Calculated properties

trigonal SnPb2STe2 [P3m1] by GGA-PBEsol -> calculated E_gap 0.21 eV